Pb₃Zn₅Si₄ (P4̄3m, cubic) by r²SCAN (remark: doubtful: the cell and its end members may not have kept one structure) => energy of mixing from Zn2Si and Pb2Si in the Fm-3m structure 168.3 meV/atom